Calculated properties

With r²SCAN+rVV10, we obtain for a surface Zn atom (bonded to 3 O, and to N of the adsorbate; 1.6 Å below the adsorbate-free surface's top heavy atom) beside intact adsorbed Sn(NMe2)4 on bare amorphous InGaZnO4 substrate (0.86 nm⁻² coverage) (remark: one small patch, and a learned potential made the glass) a shortest bond length Zn-O of 1.95 Å, a longest bond length Zn-O of 2.01 Å and a bond length Zn-N (to the adsorbate) of 2.03 Å.

With r²SCAN+rVV10, we obtain for a surface Zn atom (bonded to 3 O and 2 F; 1.1 Å below the surface's top heavy atom; one of 6 alike) of fluorinated wurtzite ZnO(0001), with 5.6 bridging F per nm² (remark: the slab has an unscreened polarization field) a shortest bond length Zn-O of 1.98 Å, a longest bond length Zn-O of 2.04 Å and a bond length Zn-F of 2.18 Å.